Calculated properties

r2SCAN+rVV10 gives monoclinic Rb5Ti24Cl29 [C2/m] a formation energy from the elements of -1.57 eV per atom.
r²SCAN predicts that tetragonal Ni6Zn2C [P4/mmm] has a formation energy from the elements of -0.11 eV per atom.
r²SCAN gives β-Ba3Ge4 [P4_2/mnm] a formation energy from the elements of -0.69 eV per atom.
r2SCAN+rVV10 predicts that cubic Ba3GeO [Im-3] has a formation energy from the elements of -1.54 eV per atom.